DFT results

compound	system	method	remark	result
free-standing (112)-oriented anatase TiO$_{2}$ film (I41/amd, 6 cation layers thick)	in-plane lattice constants optimized, areas taken before relaxation, unpassivated	HSE06 on r2SCAN+rVV10 geometries	this method missed its lab check; the k-mesh can miss a band edge	ionisation energy (from the bulk band edge, mean of both faces) 8.98 eV
a free-standing (111) film of 5 cation layers cut from polar orthorhombic (Pca21) HfO2	polar axis c, with 1 × (F⁻ added on the positive face and O replaced by F on the negative face) per 45 Å² cell	one-shot HSE06 on r2SCAN+rVV10 orbitals and geometries	this method missed its lab check; the k-mesh can miss a band edge	ionisation energy (from the bulk band edge, polarization's positive face) 8.69 eV; ionisation energy (from the bulk band edge, polarization's negative face) 8.03 eV